| Crystal | Case | Theory | Remark | Result |
|---|---|---|---|---|
| a-HfO₂ (6.7 OH/nm²) | reaction [C7H5O2]* + Hf(NMe2)4 → NMe2* + [C7H5O2]Hf(NMe2)3* (Hf(NMe2)4 = tetrakis(dimethylamido)hafnium) at a full inhibitor layer of benzoic acid (bound by PhCOOH + OH* → C7H5O2* + H2O; 5.0 per nm²), A = 1.19 nm², P = 10 Pa | transition-state theory on HSE06-D3(BJ)//r2SCAN+rVV10 | not checked against measurements; from a constrained structure, not a true saddle; one patch of a glass that a learned potential made; with estimated vibrations | log10 of the rate constant of the reaction from the adsorbed state in s⁻¹ (250 °C) -58.6 |
| bare W(110) surface | reaction Al(iBu)3 → Al(iBu)2* + iBu* (Al(iBu)3 = triisobutylaluminium) at a full inhibitor layer of butanethiol (bound by BuSH → C4H9S* + ½ H2; 6.1 per nm²), less one molecule per cell,, A = 1.48 nm², P = 10 Pa | transition-state theory on rev-vdW-DF2//r2SCAN+rVV10 | not checked against measurements; from a constrained structure, not a true saddle; the inhibitors move aside, over an unknown barrier; the reference layer relaxed to a lower form; with estimated vibrations | log10 of the rate constant of the reaction from the adsorbed state in s⁻¹ (250 °C) -51.7 |
| bare cubic TaN(100), distorted | reaction Hf(OiPr)4 → Hf(OiPr)3* + OiPr* (Hf(OiPr)4 = tetraisopropoxohafnium), A = 1.54 nm², P = 10 Pa | transition-state theory on optB88-vdW//r2SCAN+rVV10 | r2SCAN+rVV10 missed its lab check on sticking probabilities; a structure isn't fully relaxed; its electronic state is in doubt; the ideal slab's distortion is peculiar to this cell; with estimated vibrations | log10 of the rate constant of the reaction from the adsorbed state in s⁻¹ (250 °C) -3.9 |
| bare Mo(110) surface | reaction MoO2Cl2 → MoO2Cl* + Cl* at a full inhibitor layer of pyridine (bound by pyridine → C5H4N* + ½ H2; 4.6 per nm²), A = 1.54 nm², P = 10 Pa | transition-state theory on rev-vdW-DF2//r2SCAN+rVV10 | not checked against measurements; the adsorbed precursor is ionized, so this holds only at about one per cell; with estimated vibrations | log10 of the rate constant of the reaction from the adsorbed state in s⁻¹ (400 °C) 4.3 |
| a-SiO₂ (4.1 OH/nm²) | reaction O-[C6H15Si]* + HfCl4 → O-HfCl3* + [C6H15Si]Cl at a full inhibitor layer of (tert-butyl)(dimethylamino)dimethylsilane (bound by SiMe2(tBu)(NMe2) + H* → SiC6H15* + C2H7N; 2.1 per nm²), less one molecule per cell,, A = 1.45 nm², P = 10 Pa | transition-state theory on optB88-vdW//r2SCAN+rVV10 | not checked against measurements; one patch of a glass that a learned potential made; the slab has a lower form; with estimated vibrations | log10 of the rate constant of the reaction from the adsorbed state in s⁻¹ (250 °C) -6.6 |
| bare Co(0001) surface | reaction Hf(OiPr)4 → Hf(OiPr)3* + OiPr* (Hf(OiPr)4 = tetraisopropoxohafnium), A = 1.47 nm², P = 10 Pa | transition-state theory on optB88-vdW//r2SCAN+rVV10 | r2SCAN+rVV10 missed its lab check on sticking probabilities | log10 of the rate constant of the reaction from the adsorbed state in s⁻¹ (250 °C) 8.5 |
| OH-terminated hexagonal La₂O₃(0001) at a coverage of 10.0 OH nm⁻² | reaction Ru(tmm)(CO)3 → Ru(tmm)(CO)2* + CO (Ru(tmm)(CO)3 = tricarbonyl(trimethylenemethane)ruthenium), A = 1.20 nm², P = 10 Pa | transition-state theory on rev-vdW-DF2//r2SCAN+rVV10 | this method missed its lab check on sticking probabilities; a lower path may exist; includes a rearrangement of the surface; other bonds change too; the slab has a lower form; the surface has many forms, and lower ones may exist; with estimated vibrations | log10 of the rate constant of the reaction from the adsorbed state in s⁻¹ (250 °C) -3.2 |
| a-Al₂O₃ (7.2 OH/nm²) | reaction O-H* + AlMe2(OiPr) → O-AlMe2* + iPrOH (AlMe2(OiPr) = isopropoxodimethylaluminium) at a full inhibitor layer of (dimethylamino)trimethylsilane (bound by SiMe3(NMe2) + H* → SiC3H9* + C2H7N; 2.7 per nm²), A = 1.11 nm², P = 10 Pa | transition-state theory on r2SCAN+rVV10 | not checked against measurements; one patch of a glass that a learned potential made; the slab has a lower form; the top may be a constrained point on the way into the layer; with estimated vibrations | log10 of the rate constant of the reaction from the adsorbed state in s⁻¹ (250 °C) 2.9; log10 of the reverse rate constant in s⁻¹ (250 °C) 2.6; log10 of the reaction probability per collision (250 °C) -6.4 |
| amorphous Si3N4 with 4.3 NH2 and 4.3 NH per nm², carrying the product of CoCp(CO)2 → Co(C5H5)(CO)* + CO | reaction Co(C5H5)(CO)* + H2 → CoH(C5H5)(CO)* + H* (with that H on an atom that held the fragment), A = 1.16 nm², P = 10 Pa | transition-state theory on HSE06-D3(BJ)//r2SCAN+rVV10 | not checked against measurements; a spin crossing wasn't calculated; from a constrained structure, not a true saddle; its edge-sharing tetrahedra may be unusually reactive; its electronic state is in doubt; one patch of a glass that a learned potential made; the precursor's own reaction is doubtful; the slab has a lower form; with estimated vibrations | log10 of the rate constant of the reaction from the adsorbed state in s⁻¹ (250 °C) 11.4 |
| TiN(111) + 1 ML O (next-layer N sites) + 1/3 ML H (on O) | reaction O-H* + Ru(C6H6)(chd) → O-Ru(chd)(C6H6·H)* (Ru(C6H6)(chd) = (benzene)(1,3-cyclohexadiene)ruthenium), A = 0.93 nm², P = 10 Pa | transition-state theory on optB88-vdW//r2SCAN+rVV10 | r2SCAN+rVV10 missed its lab check on sticking probabilities; with estimated vibrations | log10 of the rate constant of the reaction from the adsorbed state in s⁻¹ (250 °C) -4.3 |
| bare Ru(0001) | reaction HfCp(NMe2)3 → Hf(C5H5)(NMe2)2* + NMe2* (HfCp(NMe2)3 = (cyclopentadienyl)tris(dimethylamido)hafnium) at a full inhibitor layer of octylphosphonic acid (bound by OctPO3H2 → PC8H18O3* + ½ H2; 5.7 per nm²), less one molecule per cell,, 1.57 nm² cell, gas at 10 Pa | transition-state theory on optB88-vdW//r2SCAN+rVV10 | not checked against measurements; a surface atom is drawn up, over an unknown barrier; from a constrained structure, not a true saddle; the reference layer relaxed to a lower form; with estimated vibrations | log10 of the rate constant of the reaction from the adsorbed state in s⁻¹ (250 °C) -66.1 |
| amorphous WO3 with 4.1 OH per nm² (a model of tungsten's native oxide), carrying the product of MoO2(acac)2 → MoO2(acac)* + acac* | reaction MoO2(acac)* + H2 → (MoO2(acac)·H2)* (with its H-H bond parted), A = 1.46 nm², P = 10 Pa | transition-state theory on HSE06-D3(BJ)//r2SCAN+rVV10 | not checked against measurements; a spin crossing wasn't calculated; one patch of a glass that a learned potential made; the path was followed in a higher electronic state; the precursor's own reaction is doubtful; with estimated vibrations | log10 of the rate constant of the reaction from the adsorbed state in s⁻¹ (250 °C) -5.2 |
| bare Cu(111) surface | reaction [C5H7N2]* + Ru(tmm)(CO)3 → [C5H7N2]Ru(tmm)(CO)2* + CO (Ru(tmm)(CO)3 = tricarbonyl(trimethylenemethane)ruthenium) at a full inhibitor layer of 1,3-dimethylimidazol-2-ylidene (bound by IMe → C5H7N2* + ½ H2; 3.4 per nm²), less one molecule per cell,, A = 1.48 nm², P = 10 Pa | transition-state theory on rev-vdW-DF2//r2SCAN+rVV10 | not checked against measurements; from a constrained structure, not a true saddle; with estimated vibrations | log10 of the rate constant of the reaction from the adsorbed state in s⁻¹ (250 °C) -18.8 |
| (2×1)-reconstructed Si(100) with each dimer capped by one NH₂ and one H (NH₂ groups all on the same side of the row) | reaction Si-H* + Ru(tmm)(CO)3 → Si-Ru(CO)3(tmm·H)* (Ru(tmm)(CO)3 = tricarbonyl(trimethylenemethane)ruthenium), A = 1.18 nm², P = 10 Pa | transition-state theory on ωB97M-V//r2SCAN+rVV10 | r2SCAN+rVV10 missed its lab check on sticking probabilities; from a constrained structure, not a true saddle; with estimated vibrations | log10 of the rate constant of the reaction from the adsorbed state in s⁻¹ (250 °C) -8.2 |